Calculated properties

## In₇As₂Sb₅ (space group C2/m, No. 12), v(Sb)[0] center (site 2 of 3), 42-atom cell
DFT (r2SCAN) results
density of states within about 0.4 eV of the Fermi level: 0.480 states/eV per atom

## AlAu₂Ca (space group R3̄m, No. 166)
DFT (r2SCAN) results
formation energy: -0.68 eV per atom